Simulation summary

HSE06 gives interstitial N in wurtzite AlN (P63mc) (charge +1, spin 1, about Cs symmetry, nucleus: N with 1 N at 1.27 Å and 2 Al at 1.90 to 1.92 Å, part of the defect and with the most spin, mean of 2 alike) an a_iso(¹⁴N) of 10.2 MHz, a dipolar hyperfine coupling T of ¹⁴N (A∥ = A_iso + 2T) of 12.7 MHz, a ¹⁴N quadrupole coupling constant e²qQ/h of -1.60 MHz, an electric field gradient asymmetry parameter of 0.14, a spin density integrated over the atom's Voronoi cell of 0.821 electrons and a s-projected spin magnetization within the atom's PAW sphere of 0.017 electrons. DD-PBE0 on HSE06 geometries predicts that an interstitial oxygen atom in beta-N4Si3 (No. 176) (charge -1, spin 1/2, about Cs symmetry, nucleus: N with 3 Si at 1.73 to 1.74 Å, 2.94 Å from the atom with the most spin, mean of 2 alike) (remark: this charge is never the stable one) has an a_iso(¹⁴N) of -1.09 MHz, a dipolar hyperfine coupling T of ¹⁴N (A∥ = A_iso + 2T) of 0.19 MHz, a ¹⁴N quadrupole coupling constant e²qQ/h of -2.54 MHz and a spin density integrated over the atom's Voronoi cell of 0.000 electrons. r2SCAN on HSE06 geometries predicts that interstitial nitrogen in wurtzite GaN (No. 186) (charge 0, spin 1/2, about Cs symmetry, nucleus: N with 4 Ga at 1.92 to 1.97 Å, 3.77 Å from the atom with the most spin, mean of 2 alike) (remark: in a test radical the isotropic part was over 25% off the all-electron value) has an a_iso(¹⁴N) of 5.86 MHz and a dipolar hyperfine coupling T of ¹⁴N (A∥ = A_iso + 2T) of 1.46 MHz. PBEsol on HSE06 geometries gives an oxygen atom occupying a nitrogen lattice site in hexagonal BN (at the measured lattice, charge 0, spin 1/2, about Cs symmetry, nucleus: N with 3 B at 1.43 to 1.46 Å, 3.88 Å from the atom with the most spin, mean of 2 alike) an a_iso(¹⁴N) of 0.57 MHz, a dipolar hyperfine coupling T of ¹⁴N (A∥ = A_iso + 2T) of 0.13 MHz and a spin density integrated over the atom's Voronoi cell of 0.001 electrons. HSE06 gives a nitrogen-on-oxygen antisite complexed with an interstitial hydrogen atom in sinoite (N2OSi2) (charge -1, spin 1/2, about Cs symmetry, nucleus: N with 3 Si at 1.70 to 1.77 Å, 1.77 Å from the atom with the most spin, mean of 2 alike) (remark: this charge is never the stable one) an a_iso(¹⁴N) of 22.3 MHz, a dipolar hyperfine coupling T of ¹⁴N (A∥ = A_iso + 2T) of 1.20 MHz, a ¹⁴N quadrupole coupling constant e²qQ/h of -2.30 MHz, an electric field gradient asymmetry parameter of 0.08, a spin density integrated over the atom's Voronoi cell of 0.050 electrons and a s-projected spin magnetization within the atom's PAW sphere of 0.007 electrons.